Simulation summary

gallium nitride (GaN), phosphorus-nitrogen pair (P<sub>N</sub>–N<sub>i</sub>), charge 0, spin 1/2, about Cs symmetry, nucleus: Ga with 4 N at 1.91 to 1.96 Å, 4.7 Å from the atom with the most spin, mean of 2 alike by DD-PBE0 on HSE06 geometries (remark: the isotropic part lacks core polarization) → isotropic hyperfine parameter a(⁶⁹Ga) 25.4 MHz, Ga-69 dipolar hyperfine constant A<sub>dip</sub> (A∥ = A<sub>iso</sub> + 2A_dip) 2.23 MHz